DFT results

With PBEsol, we obtain for CsI2 (C2/m, monoclinic) a total (electronic + ionic) dielectric constant of 10.9.

With r2SCAN, we obtain for ordered LuCl1.5I1.5 (P-6, hexagonal) a total (electronic + ionic) dielectric constant of 6.7.

Calculations on CdInAlSe4 (I-4) with PBEsol yield a total (electronic + ionic) dielectric constant of 10.4.

Calculations on Be3ZnS2Se2 (R3m, rhombohedral) ((0001) biaxial strain, ε = -4.5%) with r2SCAN yield a total (electronic + ionic) dielectric constant of 7.7.